With DFT (PBEsol), we obtain for a substitutional Y impurity (Y_Ta) in cubic Ta (space group Im-3m) (doped with 6.25% yttrium) an average DOS within approximately ±0.4 eV of the Fermi level of 1.329 states/eV per atom.

Calculations on tetragonal ScPd2Ni intermetallic (space group P4/mmm) with hybrid DFT (HSE06) (remark: doubtful: the cells may be in different spin or electronic states, so their differences needn't come from the stated change) yield an average DOS within approximately ±0.4 eV of the Fermi level of 0.409 states/eV per atom, a spin polarisation near the Fermi level of -62.33 % and a maximum site-projected spin moment of 0.633 μB.

With r²SCAN+rVV10, we obtain for Ga substituting for Ge in Ni5Al2Ge (space group C2/m) (1 in 4) an average DOS within approximately ±0.4 eV of the Fermi level of 0.579 states/eV per atom.

Calculations on trigonal Ge10Si3C3 (space group P3m1) with DFT (PBEsol) yield an average DOS within approximately ±0.4 eV of the Fermi level of 0.184 states/eV per atom.

With DFT (PBEsol), we obtain for Fe on the Co site (Fe_Co) (site 1 of 3) in rhombohedral Co3Pt3Cu intermetallic (space group R3m) (doped with 16.7% iron) an average DOS within approximately ±0.4 eV of the Fermi level of 1.071 states/eV per atom, a spin polarisation near the Fermi level of -55.75 %, a net spin magnetic moment per cell of 13.61 μB and a maximum site-projected spin moment of 2.796 μB.

Calculations on Sn on the As site (Sn_As) in monoclinic In7As2Sb5 (space group C2/m) (sublattice concentration 1/6) with hybrid DFT (HSE06) yield an average DOS within approximately ±0.4 eV of the Fermi level of 0.463 states/eV per atom.

Calculations on Ti on the Mo site (Ti_Mo) in Chevrel-phase SrMo6Se8 (sublattice concentration 1/12) with DFT (PBEsol) (remark: doubtful: the average over energy may be far from the value at the Fermi level itself, and can even change the other way) yield an average DOS within approximately ±0.4 eV of the Fermi level of 0.425 states/eV per atom.

Calculations on W on the Mn site (W_Mn) in Heusler MnCo2Ge (sublattice concentration 1/8) with WC yield an average DOS within approximately ±0.4 eV of the Fermi level of 0.495 states/eV per atom, a spin polarisation near the Fermi level of 23.19 %, a net spin magnetic moment per cell of 38.87 μB and a maximum site-projected spin moment of 3.071 μB.